*AlF₃ → *AlF₂ + *F over Mo(111) / harmonic transition-state theory on RPBE//rev-vdW-DF2 / log10 of the forward rate coefficient in s⁻¹ at 200 °C 4.9 / log10 of the forward rate coefficient in s⁻¹ at 300 °C 6.3 / log10 of the forward rate coefficient in s⁻¹ at 400 °C 7.3 / log10 of the reverse reaction rate per site in s⁻¹ at unit coverages and 300 °C 9.4 / log10 of the reactive uptake coefficient per gas-surface collision at T = 300 °C 0.0